compound; system; functional; remark; result
thermal ALD of WSi2 on Si-terminated tetragonal WSi2(112) from WF6, then Si2H6; doses: 10 Pa for 2 s then 100 Pa for 10 s, with 5 s purges; a mean-field microkinetic model on rev-vdW-DF2 (worse than guessing on published processes); "this model missed its lab check; some by-products' volatility is assumed; saturation is unsure, as dense layers rebuild the surface; self-limited growth"; "net growth per cycle (GPC) of Si at 300 °C 18 atoms/nm²; net growth per cycle (GPC) of W at 300 °C 9.0 atoms/nm²"
thermal ALD of TiSi2 on Si-terminated C54-TiSi2(111) from TiF4, then SiHCl3, then H2; doses: 10 Pa for 2 s then 100 Pa for 10 s then 100 Pa for 10 s, with 5 s purges; a mean-field microkinetic model on r²SCAN+rVV10//rev-vdW-DF2 (worse than guessing on published processes); "this model missed its lab check; some by-products' volatility is assumed; saturation is unsure, as dense layers rebuild the surface; etching; that may be false, as this functional puts deposition too far uphill; the amount may depend on the film's assumed reach; the outcome rests on a by-product's vapour pressure, which is very unsure"; "net growth per cycle (GPC) of Si at 400 °C -10 atoms/nm²; net growth per cycle (GPC) of Ti at 400 °C -5.0 atoms/nm²"